Experimentally, TaSi2 (P6222) has a work function of 4.71 eV (298 K). According to r²SCAN, C40 TaSi<sub>2</sub>(11-22) surface (P6<sub>4</sub>22) has a WF of 4.56 eV.
According to r2SCAN+rVV10, CuS<sub>2</sub>Br<sub>6</sub>(01-2) surface (P-1) has a WF of 5.52 eV.
At the r²SCAN level, the (310) surface of Sc3NbO (Pm-3m) shows a WF of 3.16 eV.
At the r²SCAN level, the (111) surface plane of WMo<sub>2</sub> intermetallic (Fmmm) shows a WF of 4.26 eV.